1. Mo3B (P6322): r²SCAN mass per unit volume 8.99 g/cm³, ΔE vs. competing phases 308 meV atom⁻¹, E_coh 5.73 eV atom⁻¹, density of states at the Fermi level 0.45 per eV per atom
2. CePt2B (P6222): PBE bulk modulus K 140 GPa
3. BiRhTe (P213): r2SCAN+rVV10 theoretical band-gap energy 0.2 eV
4. Cs2CaH4 (I4/mmm): r2SCAN+rVV10 magnetic moment per atom 0.0 Bohr magnetons per atom